compound	space group	method	remark	formation energy from the elements [eV per atom]
hexagonal ordered Ge0.5Si0.5O2	P63mc	DFT-LDA	doubtful: it includes the strain energy of another functional's geometry	-2.45
monoclinic TiSiO4	P2	GGA-PBE	doubtful: it includes the strain energy of another functional's geometry	-2.91